Simulation summary

orthorhombic rubidium triiodide (space group Pnma, orthorhombic)
functional: r²SCAN+rVV10 with HSE06 band edges
remark: only lower bounds
p type limit above valence band: 0.06 eV

cubic Zr₃V₃C (space group Fd3̄m, cubic), neutral C vacancy, in the carbon-rich limit
functional: r²SCAN
unrelaxed formation energy: 2.07 eV
change of net moment: 0.8 μB

YVₓCr₁₋ₓO₃ (x = 0.75) (space group Pnma, orthorhombic), random mixed crystal
functional: r²SCAN+U
mean sizes of spin moments in atomic spheres (V): 1.51 μB
mean sizes of spin moments in atomic spheres (Cr): 2.43 μB

tetragonal SrBiS₂F (space group P4/nmm, tetragonal), H in an interstitial position
functional: r²SCAN+rVV10 with HSE06 band edges
remark: By its imaginary polar vibration the perfect crystal would distort at 0 K, and these numbers are for the undistorted form
transition level above valence band (+1/0): 1.22 eV
transition level below conduction band (+1/0): 0.00 eV

monoclinic Ba₂TiS₄ (space group P2₁/m, monoclinic), self-trapped hole polaron
functional: r²SCAN+rVV10
trapping energy: 0.19 eV
level above valence band: 0.65 eV
distortion energy: 0.46 eV

AgMg2InS4 (space group I-42m), self-trapped hole
functional: r²SCAN
trapping energy: 0.08 eV
level above valence band: 0.36 eV
distortion energy: 0.28 eV

(GaₓY₁₋ₓ)₂Se₃ (x = 0.625) (space group Cc, monoclinic), random mixed crystal
functional: r²SCAN
remark: The cell didn't keep the structure that is given, since its atoms moved up to 2.6 Å from their sites, so its values are those of a distorted form
mean lengths of the given structures bonds (Ga–Se): 2.43 Å
mean lengths of the given structures bonds (Y–Se): 2.89 Å

orthorhombic HoRu₂SiC (space group Cmcm, orthorhombic), (112) facet, Ru termination above Si
functional: r²SCAN
outer atoms move out from slab middle (Ru): -0.10 Å

monoclinic aluminum niobate, vanadium substituting for Nb
functional: HSE06
remark: further charges may be stable
transition level above valence band (+1/0): 0.74 eV
transition level below conduction band (+1/0): 3.93 eV
transition level above valence band (0/-1): 2.72 eV
transition level below conduction band (0/-1): 1.95 eV

monoclinic CuNiFe₄O₈ (space group C2/m, monoclinic), (100) facet, half a plane of Fe₂O₂ termination above O
functional: r²SCAN+U
outer atoms move out from slab middle (Fe): -0.61 Å
outer atoms move out from slab middle (O): 0.14 Å

Ca2Al2O5 (space group Fmmm), O vacancy, site 8f at 0.25 0.25 0.25, in the growth that favours it most
functional: r²SCAN with HSE06 band edges
remark: further charges may be stable
formation energy with Fermi level at valence band top (charge +2): -5.07 eV
formation energy with Fermi level at valence band top (charge +1): -2.13 eV
formation energy with Fermi level at valence band top (charge 0): 1.64 eV

(TaₓCr₁₋ₓ)₂AlC (x = 0.25) (space group P6₃/mmc, hexagonal), random mixed crystal
functional: r²SCAN
volume: 12.2 Å³ per atom

monoclinic Na₃AlS₃ (space group P2₁/c, monoclinic), (102̄) facet, Na termination above Na
functional: r²SCAN
empty surface states below conduction bottom: 0.16 eV
tensile surface stress averaged over directions: 0.1 N/m

indium phosphide, vacancy-assisted diffusion of substitutional Ge on In sites, zinc-blende, doubly negative
functional: HSE06
remark: this method missed its lab check
migration barrier (in all three dimensions): 2.78 eV

monoclinic SrCa₅O₆ (space group C2/m, monoclinic), Li substituting for Ca, Wyck. 4h, x/a = 0, y/b = 0.17, z/c = 0.5, allowed chemical potentials that minimize the defect's E_f
functional: r²SCAN with HSE06 band edges
remark: further charges may be stable
formation energy with Fermi level in mid gap: -0.10 eV

antiperovskite Y₃InC, (100) facet, Y₂C termination above YIn
functional: r²SCAN
work function: 3.28 eV